Calculated properties

## Co3Fe2Ge (P-3m1), (01-11) face
r2SCAN results
work function Φ: 3.99 eV

## MnRhSi (Pnma), (100) face
r2SCAN results
work function Φ: 3.92 eV

## H8HfSc3 (R-3m), (10-14) face
r2SCAN results
work function Φ: 3.18 eV

## Hf3N6Ti2 (C2/m), (10-1) face
r2SCAN results
work function Φ: 2.97 eV

## C2NbV2 (R-3m), (0001) face
r2SCAN results
work function Φ: 4.44 eV

## H3Mo2Re2 (Pbam), (010) face
r2SCAN results
work function Φ: 4.22 eV

## Ta4Si3 (I-43d), (100) surface
r2SCAN results
work function Φ: 4.48 eV

## Al4Fe5Gd (Pmmm), (001) face
r2SCAN results
work function Φ: 2.12 eV

## tetragonal Si3W5, (111) face
r2SCAN results
work function Φ: 4.55 eV

## BaGeZn (P63/mmc), (11-24) face
r2SCAN results
work function Φ: 2.98 eV

## InNTi2 MAX phase, (10-13) face
r2SCAN results
work function Φ: 4.05 eV

## R8 Ge, (40-41) face
r2SCAN results
work function Φ: 4.83 eV
experiment: Ge (Fd-3m): work function = 4.5 eV (contact potential)